First-principles data

At the r²SCAN+rVV10 level, a wurtzite AlN(0001) capacitor with short-circuited Al(111) electrodes (12 cation layers, mismatch taken up by straining the fcc Al, abrupt interfaces, no domain walls, layers counted from the electrode the polarization points away from) (remark: not checked against measurements; an electrode reconstructed) shows a mean cation Bader charge in cation plane 1 of 2.40 e, a mean cation Bader charge in cation plane 2 of 2.40 e, a mean cation Bader charge in cation plane 3 of 2.40 e, a mean cation Bader charge in cation plane 4 of 2.40 e, a mean cation Bader charge in cation plane 5 of 2.40 e and a mean cation Bader charge in cation plane 6 of 2.40 e.